Simulation summary

According to r²SCAN, Ta8Ti2O [C2/m] has a net magnetic moment μ of 0.0 μB per atom.
According to Boltzmann equation in PET-MAD, on a structure that the potential relaxed and DFT didn't, monoclinic GaAlO3 [C2/m] (temperature: 300) has a relative coherence contribution to the lattice thermal conductivity at 300 K (BTE, machine-learned potential) of 1.27 %, a four-phonon scattering fraction for heat-carrying phonons at 300 K (BTE, MLIP) of 3.8 %, a thermal-conductivity-weighted median phonon mean free path at 300 K from the BTE with a machine-learning interatomic potential of 56.9 nm, an aa component of the lattice thermal conductivity tensor at 300 K (phonon Boltzmann equation, ML interatomic potential) of 18.23 W m⁻¹ K⁻¹, a bb component of the lattice thermal conductivity tensor at 300 K (BTE with MLIP force constants) of 32.92 W m⁻¹ K⁻¹ and a lattice thermal conductivity along the c axis at 300 K (BTE, MLIP) of 22.27 W m⁻¹ K⁻¹.
According to HSE06, calcium gallate [P2_1/c] has a computed minimum direct energy gap of 4.71 eV and a computed Eg (with SOC) of 4.71 eV.
At the HSE06 level, CdCu2GeSe2S2 [C2] shows a computed band gap Eg of 1.3 eV.
According to Boltzmann equation in PET-MAD, on a structure that the potential relaxed and DFT didn't, TiCaB2O6 [R-3] (temperature: 300) has a relative coherence contribution to the lattice thermal conductivity at 300 K (BTE, machine-learned potential) of 4.72 %, a four-phonon scattering fraction for heat-carrying phonons at 300 K (BTE, MLIP) of 5.1 %, a thermal-conductivity-weighted median phonon mean free path at 300 K from the BTE with a machine-learning interatomic potential of 19.0 nm, an aa component of the lattice thermal conductivity tensor at 300 K (phonon Boltzmann equation, ML interatomic potential) of 9.71 W m⁻¹ K⁻¹, a bb component of the lattice thermal conductivity tensor at 300 K (BTE with MLIP force constants) of 9.71 W m⁻¹ K⁻¹ and a lattice thermal conductivity along the c axis at 300 K (BTE, MLIP) of 6.36 W m⁻¹ K⁻¹.
At the r²SCAN level, the (100) surface of RbAuO2 [Pmmm] shows an ionization energy of 2.9 eV.
According to r²SCAN, the (10-12) surface of GaInO3 II has a γ_surf of 1.4 J/m2.
At the r2SCANh level, LiMgNbO4 [Imma] (remark: without LO-TO splitting) shows a top zone-centre optical mode of 735 cm-1.